DFT results

Compound; Space group; System; Method; Result
GeSe (010); Imm2; film thickness 15.8 Å; HSE06; "nearest-neighbor distance averaged over all atoms 2.538 angstrom; distance between the top and bottom atomic planes of the slab 14.02 angstrom; shortest nearest-neighbor distance 2.502 angstrom"
CoPtNi2 (100); I4/mmm; film thickness 7.2 Å; r2SCAN; net magnetic moment μ 0.98 Bohr magnetons per atom